{"formula": "pristine Cu(111)", "case": "reaction [C6H6N]* + NiCp2 → C5H5* + [C6H6N]Ni(C5H5) (NiCp2 = bis(cyclopentadienyl)nickel) at a full inhibitor layer of aniline (bound by aniline → C6H6N* + ½ H2; 5.4 per nm²), less one molecule per cell,, surface cell area 1.48 nm²", "xc": "r²SCAN+rVV10", "remark": "not checked against measurements; a higher saddle may lie on the way; a lower path may exist; an inhibitor lifts off the surface, over an unknown barrier; from a constrained structure, not a true saddle", "transition-state energy referenced to the reactants at infinite separation [eV]": 2.56, "barrier height measured from the adsorbed state [eV]": 3.12}
{"formula": "pristine W(110)", "case": "reaction [C4H9S]* + Mo(NMe2)4 → NMe2* + [C4H9S]Mo(NMe2)3 (Mo(NMe2)4 = tetrakis(dimethylamido)molybdenum) at a full inhibitor layer of butanethiol (bound by BuSH → C4H9S* + ½ H2; 6.1 per nm²), surface cell area 1.48 nm²", "xc": "optB88-vdW//r²SCAN+rVV10", "remark": "not checked against measurements; a structure isn't fully relaxed; an inhibitor lifts off the surface, over an unknown barrier; from a constrained structure, not a true saddle; its electronic state is in doubt", "transition-state energy referenced to the reactants at infinite separation [eV]": 7.45, "barrier height measured from the adsorbed state [eV]": 8.07}